DFT results

Crystal, System, Method, Remark, Al solution energy with corundum Al2O3 and HF as sources and monoclinic ZrO2 and H2O as sinks [eV per Al], Doping-induced change in the vacuum level difference (dopant-side surface minus opposite surface) [eV]
"free-standing ZrO2 slab (parent phase: monoclinic P21/c, orientation: (001), cation layers: 6)", "p(2×1), clean surfaces, 1 substitutional Al at Zr sites with 1 F at O sites per 54 Å² cell, dopants in the surface cation layer", PBEsol on r²SCAN+rVV10 geometries, not checked against measurements, -1.209, 0.33